Simulation summary

Task: estimate the r2SCAN result for Hf4Sn3Ge (space group P-43m).
Answer: V/N 32.8 A^3/atom